| Formula | Space group | Case | Theory | Result |
|---|---|---|---|---|
| NbAl5 | Amm2 | - | LDA | electronic density of states near the Fermi level (within about 0.2 eV) 0.383 states/eV per atom |
| RuIr5 | Cmmm | - | r²SCAN+rVV10 | electronic density of states near the Fermi level (within about 0.2 eV) 0.820 states/eV per atom |
| MnZnSi | I4/mmm | - | r2SCAN | electronic density of states near the Fermi level (within about 0.2 eV) 0.485 states/eV per atom; spin polarization around the Fermi energy -46.90 %; maximum site-projected spin moment 0.867 Bohr magnetons |
| Mo2GaC MAX phase | - | +2% biaxial strain in the (0001) plane | PBEsol | electronic density of states near the Fermi level (within about 0.2 eV) 0.571 states/eV per atom; total energy per atom referenced to zero strain 7.326 meV atom⁻¹; mean biaxial stress (tension positive) 4.337 GPa |